Simulation summary

The reaction Si-H* + Hf(NMe2)4 → Si-NMe2* + HfH(NMe2)3 (Hf(NMe2)4 = tetrakis(dimethylamido)hafnium) on 4H-SiC(0001) surface with each outermost Si atom capped by a single H (surface cell area 0.98 nm²) was studied in r2SCAN+rVV10 (remark: on the hexagonally stacked one of this polytype's two terraces), where its net Bader charge of the reacting Si atom at the TS equals 2.77 e, its net Bader charge of the reacting H atom at the TS equals -0.70 e, its net Bader charge of the reacting Hf atom at the TS equals 2.39 e and its net Bader charge of the reacting N atom at the TS equals -1.28 e. the gas-phase reaction MoCpMe(CO)3 + H2 → MoCpH(CO)3 + CH4 was studied in r2SCAN-D4//PBE0-D3(BJ) (remark: not checked against measurements), where its reaction enthalpy at 298 K equals -92.7 kJ mol⁻¹. F on O's site next to interstitial N in monoclinic HfO2 [P21/c] (charge +1, spin 1/2, on the O site with 3 Hf at a mean 2.08 Å, about C1 symmetry) was studied in r2SCAN on HSE06 geometries (remark: this charge is never the stable one), where its combined contribution of all fluorine atoms to the net spin magnetisation equals 0.00 electrons, its combined contribution of all hafnium atoms to the net spin magnetisation equals -0.01 electrons, its combined contribution of all nitrogen atoms to the net spin magnetisation equals 0.71 electrons and its combined contribution of all oxygen atoms to the net spin magnetisation equals 0.30 electrons. Within r2SCAN on r2SCAN+rVV10 geometries, a surface Co atom (bonded to 9 Co, and to Cl and Mo of the adsorbate; 0.1 Å above the adsorbate-free surface's top heavy atom) beside the adsorbed product of the step MoCl4* → MoCl3* + Cl* (earlier: MoCl5 dissociates at its bond to Cl) on uncovered (0001) face of cobalt (θ = 1.19 nm⁻²) (remark: the product may have lower forms) is found to have a Co Bader charge (ground state) of 0.14 e, a Co Bader charge (core-hole state, incl. hole charge) of 0.01 e, an on-site spin magnetic moment μs of Co (ground state, no core hole) of 1.87 μB and a local spin moment ms(Co) with the core hole present of 0.51 μB. An O atom (bonded to 2 In, 1 Ga and 1 Zn; 3.84 Å from the defect) at an O vacancy (charge +2; the missing O was bonded to 1 In, 1 Ga and 1 Zn; nearest metals Zn at 2.4 Å, In at 2.5 Å, Ga at 2.8 Å, Zn at 3.1 Å and Zn at 3.3 Å) in non-crystalline In–Ga–Zn oxide with [In]:[Ga]:[Zn] = 1:3:2 was studied in r2SCAN (remark: not checked against measurements; a learned potential made the glass; without the cell's charged background, about 0.2 eV higher per unit of positive charge; with the core hole its sign may differ), where its initial-state O 1s binding energy relative to the average for oxygen in the defect-free film equals 0.24 eV and its O 1s binding energy shift in the initial-state approximation, relative to the same atom without the defect equals 0.11 eV. Within rev-vdW-DF2, the reaction CH3N* → CH2N* + H* on Al/Rh-terminated RhAl(110) (remark: this method missed its lab check) is found to have a reaction barrier measured from the adsorbed reactant of 0.83 eV. Within r2SCAN + transition-state theory, O-site vacancy in 1:2 In:Ga amorphous oxide (cation atomic ratio) (S5 (180-atom structural model)) (remark: a learned potential made the glass; not checked against measurements) is found to have a lg(D / cm² s⁻¹) at 100 °C, Fermi level at EC, with trapping at charge 0 of -14.3, a lg(D / cm² s⁻¹) at 200 °C, Fermi level at EC, with trapping at charge 0 of -11.9, a lg(D / cm² s⁻¹) at 300 °C, Fermi level at EC, with trapping at charge 0 of -10.3 and a lg(D / cm² s⁻¹) at 400 °C, Fermi level at EC, with trapping at charge 0 of -9.2. An O atom (bonded to 1 In, 2 Ga and 1 Zn; 2.59 Å from the defect) at interstitial H (charge -1; as a hydroxyl; nearest metals Ga at 2.4 Å, Ga at 2.5 Å, Ga at 2.7 Å, In at 2.8 Å and Ga at 2.9 Å) in InGaZnO4 (amorphous) was studied in HSE06 on r2SCAN geometries (remark: such values missed their lab check; a learned potential made the glass; it may ionize in a larger cell; metals trap two of the electrons, and in HSE06 such forms are almost never as stable as charge +1), where its ¹⁷O quadrupole coupling constant (C_Q) equals 2.41 MHz. Within rev-vdW-DF2 on r2SCAN+rVV10 geometries, one triplet O2 molecule in amorphous Si2N2O (at one cell's lowest site, centred 2.58 Å from the nearest atom of the undisturbed glass, closest contact O to O 2.54 Å) (remark: not checked against measurements; a learned potential made the glass; the search can miss sites where the gas takes an electron or reacts) is found to have an E(host + dissolved gas) − E(host) − E(free gas) of 0.10 eV. Within scalar-relativistic r2SCAN, an isolated pair of neutral Cu and Nb atoms (lowest electronic state found) is found to have a ΔE from the lowest to the next-lowest electronic configuration found at R = 2 Å of 0.05 eV and a ΔE from the lowest to the next-lowest electronic configuration found at R = 2.2 Å of 0.03 eV. Within RPBE on r2SCAN+rVV10 geometries, single Mo atom on free-standing monolayer 1H-WSe2 with a V_WSe6 vacancy complex (one W and its six Se neighbours missing) (remark: the same calculation in r2SCAN+rVV10 missed its lab check; the empty opening is metastable) is found to have a −ΔE_ads at the most stable site, relative to the free atom of 6.43 eV, a transition-state energy for penetration relative to the free atom of -5.77 eV, an energy at the most stable site relative to an adatom on the pristine sheet of -6.18 eV and a transition-state energy for passing through the sheet, relative to an adatom on the pristine sheet of -5.52 eV. Within HSE06, the Te_Si–F_i center in Si-I (most favourable atomic arrangement for each defect charge) is found to have a minimum principal component of the elastic dipole tensor, charge state +1, Fermi level at the valence band maximum (positive for expansion) of 12.9 eV, a second-largest principal value of the elastic dipole tensor Pij at q = +1 with the Fermi level at the valence band edge (positive sign for expansion) of 12.9 eV and a largest principal value of the elastic dipole tensor in charge state +1 with the Fermi level at the VBM (positive for lattice expansion) of 13.8 eV. Within r2SCAN+rVV10, anatase TiO2 co-doped with 2 Al on Ti and 2 F on O sites per 8 formula units (most stable of the configurations tested, unstressed, P2221 space group) (remark: not checked against measurements) is found to have an effective coordination number of Al of 5.8, a maximum Al displacement from the ideal position of 0.12 Å, a maximum O displacement from the ideal position of 0.15 Å and a maximum F displacement from the ideal position of 0.21 Å. Within ωB97M-V//r2SCAN+rVV10, the etch step (*O)2SiF2 + HF(g) → (*O)SiF3 + *OH (HF breaking the Si-O back bond, with a neighbouring group of the surface as the proton's relay; once the site has reacted with 1 HF) on OH-terminated a-SiO2, 4.1 OH/nm² (bonded neighbors of one Si in the initial state: F (1.57 Å), F (1.58 Å), O (1.59 Å), O (1.61 Å), lateral cell area 1.45 nm²) (remark: r2SCAN+rVV10 missed its lab check on barriers; a lower path may exist; one patch of a glass that a learned potential made; one site of one small amorphous model; the surface is metastable, as it has a lower form) is found to have a reaction barrier with respect to the adsorbed reactant of 2.11 eV, an energy of the TS referenced to the separated reactants of 1.51 eV and a transition-state energy relative to the final state, ETS − EFS of 1.93 eV. An O atom (bonded to H and Si, and to Ru of the surface) of intact adsorbed SiMe3(OH) on bare (110) face of RuAl (θ = 1.00 nm⁻²) was studied in PBEsol ΔSCF on r2SCAN+rVV10 geometries (remark: its lab check passed, but had no case like this), where its oxygen 1s electron binding energy below the Fermi level after calibration against a single experimental peak equals 532.67 eV. interstitial H near the interface of Al2O3 on Al0.25Ga0.75N(0001) (5.0 Å into the Al0.25Ga0.75N from interface 2, the N face, (000-1), of Al0.25Ga0.75N against Al2O3, bonded to 1 Ga + 1 N at charge +1, bonded to 1 Al + 2 Ga at charge -1) was studied in HSE06 (remark: one site in one model; this method missed its lab check), where its E(+1/-1) − EV, with EV of Al0.25Ga0.75N equals 2.90 eV, its EC − Et (+1/-1, Al0.25Ga0.75N) equals 0.82 eV, its thermodynamic transition level ε(+1/-1) relative to the valence band maximum of amorphous Al2O3 equals 3.94 eV and its E_CBM(a-Al2O3) − ε(+1/-1) equals 1.50 eV. Within r2SCAN+rVV10, one Kr atom in organosilicate glass (SiCOH) with CH3/Si = 1/3 (Si30C10O55H30 model) (site of lowest insertion energy in one supercell, nearest atom of the unperturbed glass 2.65 Å from its center, tightest contact Kr–H 2.87 Å, thermal motion neglected) (remark: the glass is a bond-switching model) is found to have a q_Bader(Kr) of 0.01 e, a max. glass-atom displacement of 0.28 Å and a host strain energy of 0.01 eV. Within CCSD(T)//ωB97X-D3(BJ), gaseous SO2Cl (name: chlorodioxosulfur) is found to have an EA_adiab of 4.16 eV. Within LDA, monoclinic (P21/c) Hf0.5Zr0.5O2 with In on 6.25% of the cation sites and Ta on 6.25% of the cation sites (stress-free, one quasi-random Hf14Zr14In2Ta2O64 cell) (remark: not checked against measurements) is found to have a smallest of the three pseudocubic lattice parameters of 5.063 Å, a median of the three pseudocubic lattice parameters of 5.158 Å and a longest cell edge in the pseudocubic setting of 5.223 Å. Within ωB97X-D3(BJ), gaseous IrMeCl⁺ (triplet, cation of: chloro(methyl)iridium) is found to have a zero-point energy correction of 0.986 eV, a minimum harmonic frequency ω_min of 108 cm-1 and a harmonic wavenumber of the highest-frequency mode of 3200 cm-1. an atomic Br adlayer on Si-terminated C49-TiSi2(021) (a < c < b) (supercell area of 1.36 nm²) was studied in rev-vdW-DF2 (remark: the surface itself rearranges), where its electron work function at a surface coverage of 8.8 nm⁻² equals 5.34 eV, its mean atoms-in-molecules (Bader) net charge per adsorbate at 8.8 per square nanometre equals -0.58 e, its electron work function at a surface coverage of 9.6 nm⁻² equals 5.30 eV and its mean atoms-in-molecules (Bader) net charge per adsorbate at 9.6 per square nanometre equals -0.58 e. the second transition state in the aqueous oxidation of the Ge-H bond of GeH(SiH3)F-H (a cluster model of SiGe) by peracetic acid (3 further explicit waters, etchant at 1 mol/L, multistep oxidation; at this point: Ge-O forms, H-O forms, Ge-H breaks and O-O breaks) was studied in ωB97M-V/SMD//B3LYP-D4 (remark: probably too high, as this functional overestimates saddles with a long O-O bond), where its Ge-H Wiberg bond order (bond to the leaving group) equals 0.64, its central Ge atomic charge (IAO) equals 0.74 e, its IAO partial charge of the leaving hydrogen atom equals 0.00 e and its Wiberg index for the partially formed Ge-O bond equals 0.11. Within RPBE on r2SCAN+rVV10 geometries, one Mo atom on free-standing monolayer h-BN with a 21.8° tilt boundary of pentagons and heptagons, with B-B bonds (remark: not checked against measurements; assumes that the spin changes freely) is found to have an energy barrier for penetration through the sheet from above, measured from the landing site of 2.66 eV and a penetration barrier from below, relative to the landing site of 2.31 eV. Within PBE0-D3(BJ)/SMD//B3LYP-D4, Ti-N scission by HBr at an oxidized Ti nitride surface (aqueous, cluster model Ti(OH)3-NHTi(OH)3) (1 M pre-complexed etchant, +3 explicit H2O, new metal-ligand bond forms first) (remark: this method missed its lab check; the metal has fewer neighbors than in many solids, so may react far more easily than its film; the metal may hold too few waters; ωB97M-V's barriers on metals are below measured ones; forms with a further bridge, which can be much lower, were left out) is found to have a free energy of activation ΔG_act (25 °C, max. rise from reactants or any prior minimum) of 36.9 kJ mol⁻¹ and a log10(k_Eyring/s⁻¹) per bond at 25 °C with 1 mol/L pre-associated etchant of 6.3.